First-principles data

Calculations on ordered Mg₀.₁₂₅Cd₀.₅Zn₀.₃₇₅O (space group Pm) (uniaxially strained by -1.2% along [001]) with GGA-PBEsol yield an elastic strain energy of 0.507 meV atom⁻¹ and an axial stress under uniaxial loading (tensile positive) of -0.906 GPa. With r²SCAN, we obtain for Ac₃Ge (space group P6₃/mmc) (at the lattice parameters of Ac₃Si) (remark: doubtful) a near-Fermi-level density of states (DOS, window half-width ≈ 0.2 eV) of 0.922 states/eV per atom. With GGA-PBE, we obtain for YGa₂Al₂N₅ (space group Cm) a volume per atom of 10.5 Å³ per atom. Calculations on ZrVN2 (space group P4/mmm) with GGA-PBEsol yield a volume per atom of 10.4 Å³ per atom. Calculations on ordered PbZr₀.₅Hf₀.₅O₃ (space group Pmm2) with GGA-PBEsol yield a volume per atom of 14.3 Å³ per atom. Calculations on In₂Al₃BN₆ (space group Cm) with GGA-PBEsol (remark: doubtful) yield a hole eff. mass (directional harmonic avg.) of 0.657 m0. With PBE+D3(BJ), we obtain for stannic oxide (space group P3₂21) a ΔE (vs. P6222 phase) of -147.8 meV atom⁻¹. Calculations on IrCo₅ (space group Cmmm) ([100] axis strained by -3%, remaining dimensions unchanged) with MACE-MPA-0 (machine-learned potential) yield an elastic strain energy of 11.05 meV atom⁻¹ and an axial stress under uniaxial loading (tensile positive) of -10.43 GPa. Calculations on tetragonal tungsten silicide with LDA yield a near-Fermi-level density of states (DOS, window half-width ≈ 0.2 eV) of 0.081 states/eV per atom. With LDA, we obtain for elemental silicon-III (under biaxial strain of +1% in the (001) plane) an elastic strain energy of 2.007 meV atom⁻¹ and a direction-averaged in-plane stress σ_ip (positive for tension) of 1.754 GPa. With GGA-PBEsol, we obtain for Ta₄Co₆AgCu (space group Cm) a volume per atom of 12.9 Å³ per atom. Calculations on wurtzite magnesium selenide (space group P6₃mc) with HSE06@PBE yield a calculated bandgap energy of 3.56 eV. Experimentally, MgSe (zincblende, F-43m) has a band gap of 4.0 eV. Calculations on rock-salt silver(I) bromide with GGA-PBEsol yield an electron band mass of 0.18 m0. As measured, it has an electron mass of 0.29 m_e. With GGA-PBE, we obtain for ordered LiTa₀.₅Nb₀.₅O₃ (space group R3̄) (shear strain of +4.5% between the [112̄0] and [11̄00] directions) a calculated minimum vertical band gap of 2.856 eV. Calculations on ordered Sn₀.₅Ge₀.₅O₂ (space group Cmmm) with vdW-DF-cx yield a volume per atom of 11.2 Å³ per atom. Calculations on GaVO2Se2 (space group P-6m2) with LDA (remark: doubtful: it includes the strain energy of another functional's geometry) yield a heat of formation of -1.10 eV atom⁻¹.